{"compound": "Zr(OH)3-NHZr(OH)3 cluster (model of an oxidised zirconium nitride surface) at the second transition state of aqueous Zr-N cleavage by HCl", "system": "3 further explicit waters, etchant at 1 mol/L, its parts already together, a path on which the metal first binds the new group; at this point: Zr-N breaks", "method": "ωB97M-V/SMD//B3LYP-D4", "Wiberg bond index (WBI) for the Zr-N bond to the departing group": 0.04, "charge of the central Zr in Knizia's intrinsic atomic orbital scheme [e]": 1.68, "charge of the departing N atom in the intrinsic atomic orbital basis [e]": -0.95}